compound & case & method & remark & layer-resolved CBM weight (layer 5, numbered bottom to top) [%] & layer-resolved CBM weight (layer 6, numbered bottom to top) [%] \\
\hline
a 6-layer stack of MoSe2 in AbA BcB CaC AbA BcB CaC stacking & sites lettered from the bottom, anions in capitals & r2SCAN+rVV10 & not checked against measurements & 2 & 0.00 \\